initially bare amorphous InGaZnO4, after adsorbing 7.7 HF per nm², 1.16 nm² cell by r2SCAN+rVV10 (remark: a rebuilt layer, which a real surface needn't reach; from a provisional projection; one patch of a glass that a learned potential made) → ICOHP_avg,before of retained In–O back bonds for surface In that ends up bonded to 1 added F -3.83 eV, ⟨ICOHP⟩ of intact In–O backbonds, after modification, surface In with 1 added F -3.49 eV